According to r2SCAN+rVV10, one Kr atom in non-crystalline Al3O3N (at one cell's bottleneck, in a ring of 6 Al, 3 N and 3 O atoms, centred 1.59 Å from the nearest atom of the undisturbed glass, closest contact Kr to Al 2.43 Å) (remark: not checked against measurements; a learned potential made the glass; bonds of the glass change; one of the path's saddles is unconfirmed, so the barrier may be too low; a lower path may be missing) has an Ea for permeation (highest transition state on the easiest route through the glass vs. the free gas) of 6.71 eV, a migration barrier from the lowest-energy site to the highest saddle point on the most favorable path through the glass of 5.12 eV and a ZPE correction to the activation energy of permeation of 0.03 eV.